Sc4CNSe2 [P2/m] was studied in DFT-r2SCAN, where its bulk modulus equals 129 GPa.
Within DFT-r2SCAN, GaGd4SbS9 [Aea2] is found to have a sizes of spin moments (with spin-orbit coupling, Gd) of 6.94 μB.
Within r2SCAN+U, MnNaAs2O7 [C2] is found to have a net moment of 0.0 μB/atom.
Within DFT-r2SCAN, AlCr2V6 [C2/m] is found to have an electrons per atom (filled shells, V 3d) of 4.0, a band centre from the Fermi level (filled shells, V 3d) of -1.51 eV, an electrons per atom (filled shells, Cr 3d) of 5.2, a band centre from the Fermi level (filled shells, Cr 3d) of -1.77 eV, an electrons per atom (filled shells, Al 3p) of 2.6 and a band centre from the Fermi level (filled shells, Al 3p) of -2.86 eV.
CaMo2O4 [Cmcm] was studied in r2SCAN+U shifted to the HSE06 gap, where its refractive index at long wavelengths equals 2.29, its electronic permittivity equals 5.24, its refractive index at 589 nm equals 2.39, its birefringence at long wavelengths equals 0.064, its birefringence at 589 nm equals 0.081 and its Abbe number equals 16.
Within DFT-r2SCAN, Ca4Au [Pm-3m] is found to have a net spin moment (with spin-orbit coupling) of 0.09 μB per formula unit.
Within r2SCAN + spin-orbit coupling, GaVO4 [C2/m] is found to have a valence spin splitting of 0.00 meV, a valence spin splitting coefficient α of 0.00 eV Å, a conduction spin splitting of 0.00 meV and a conduction spin splitting coefficient α of 0.00 eV Å.
Within r2SCAN+rVV10, Tl5KCl6 [C2/m] is found to have a distance to the next valence band of 0.31 eV.
Within DFT-r2SCAN, YbFe4Al8 [I4/mmm] is found to have a field gradient Vzz (Fe) of -2.36 ×10²¹ V/m² and a field gradient's asymmetry (Fe) of 0.39.
Bi3Pd12V [P4/mmm] was studied in DFT-r2SCAN, where its electrons per atom (filled shells, V 3d) equals 3.6, its band centre from the Fermi level (filled shells, V 3d) equals -1.80 eV, its electrons per atom (filled shells, Pd 4d) equals 9.3, its band centre from the Fermi level (filled shells, Pd 4d) equals -2.96 eV, its electrons per atom (filled shells, Bi 6s) equals 1.7 and its band centre from the Fermi level (filled shells, Bi 6s) equals -11.49 eV.
AlIr4Y2Ge3 [P-4m2] was studied in DFT-r2SCAN, where its elastic constant (C11) equals 207 GPa, its elastic constant (C12) equals 161 GPa, its elastic constant (C13) equals 145 GPa, its elastic constant (C33) equals 235 GPa, its elastic constant (C44) equals 49.3 GPa and its elastic constant (C66) equals 60.5 GPa.
Within DFT-r2SCAN, La3AlGe3 [Imm2] is found to have an elastic constant (C44) of 41.8 GPa, an elastic constant (C55) of 34.7 GPa and an elastic constant (C66) of 66.4 GPa.
Within DFT-r2SCAN, MgBa3Sb2O9 [P-3m1] is found to have an electrons per atom (filled shells, Ba 5p) of 5.9, a band centre from the valence band top (filled shells, Ba 5p) of -10.17 eV, an electrons per atom (filled shells, Sb 5s) of 0.7, a band centre from the valence band top (filled shells, Sb 5s) of -7.96 eV, an electrons per atom (filled shells, Sb 5p) of 1.1 and a band centre from the valence band top (filled shells, Sb 5p) of -4.49 eV.
Within DFT-r2SCAN, Au5Pt [Cmmm] is found to have an electrons per atom (filled shells, Pt 5d) of 9.2, a band centre from the Fermi level (filled shells, Pt 5d) of -2.35 eV, an electrons per atom (filled shells, Au 5d) of 9.7 and a band centre from the Fermi level (filled shells, Au 5d) of -4.17 eV.
AlIn3Pt12 [P4/mmm] was studied in DFT-r2SCAN, where its interband ε2 (0.5 eV) equals 24, its interband ε2 (0.75 eV) equals 28, its interband ε2 (1 eV) equals 29, its interband ε2 (1.25 eV) equals 24, its interband ε2 (1.5 eV) equals 25 and its interband ε2 (2 eV) equals 40.
Al8CoFe2 [C2/m] was studied in DFT-r2SCAN, where its elastic constant (C46) equals -13.4 GPa.
Within r2SCAN+U+rVV10, CrMnTlCl6 [P312] is found to have a calculated band gap of 1.8 eV.
MnCuTlTe2Se [P2_1/m] was studied in r2SCAN+rVV10, where its field gradient Vzz (Tl) equals 5.35 ×10²¹ V/m², its field gradient's asymmetry (Tl) equals 0.03, its field gradient Vzz (Cu) equals -1.87 ×10²¹ V/m², its field gradient's asymmetry (Cu) equals 0.73, its quadrupole coupling size (Cu) equals 9.96 MHz and its highest NQR line (Cu) equals 5.41 MHz.
Within r2SCAN+rVV10, RbGaHfBr6 [P-31c] is found to have an electrons per atom (filled shells, Rb 4p) of 6.0, a band centre from the valence band top (filled shells, Rb 4p) of -9.98 eV, an electrons per atom (filled shells, Ga 4s) of 1.9, a band centre from the valence band top (filled shells, Ga 4s) of -2.65 eV, an electrons per atom (filled shells, Ga 4p) of 0.9 and an electrons per atom (filled shells, Hf 5d) of 2.5.
Within DFT-r2SCAN, AlPd6Ti [P4/mmm] (remark: metallic, and in good metals electrons carry most of the heat) is found to have a bulk over shear modulus of 2.59, a longitudinal sound speed of 5.32 km/s, a transverse sound speed of 2.69 km/s, a mean sound speed of 3.01 km/s, a Debye temperature of 367 K and a minimum lattice thermal conductivity of 0.99 W/(m K).
Within DFT-r2SCAN, CuY2P [Amm2] is found to have an electrons per atom (filled shells, Y 4d) of 2.1, a band centre from the Fermi level (filled shells, Y 4d) of -2.23 eV, an electrons per atom (filled shells, Cu 3d) of 9.7, a band centre from the Fermi level (filled shells, Cu 3d) of -3.46 eV, an electrons per atom (filled shells, P 3p) of 4.0 and a band centre from the Fermi level (filled shells, P 3p) of -3.66 eV.
Within DFT-r2SCAN, Ag4Ni2La3 [C2/m] is found to have an energy of formation of -0.2 eV/atom.
Within DFT-r2SCAN, Ag4Mg3 [I4/mmm] is found to have an absorption of a small sphere in water (400 to 700 nm) of 19 μm²/μm³ and an absorption of a small sphere in water (700 to 1350 nm) of 1.5 μm²/μm³.
Al6Zn2La [P4/mmm] was studied in DFT-r2SCAN, where its electrons per atom (filled shells, La 5d) equals 2.6, its band centre from the Fermi level (filled shells, La 5d) equals -2.32 eV, its electrons per atom (filled shells, La 4f) equals 0.2, its band centre from the Fermi level (filled shells, La 4f) equals -1.54 eV, its electrons per atom (filled shells, Zn 3d) equals 9.9 and its band centre from the Fermi level (filled shells, Zn 3d) equals -7.76 eV.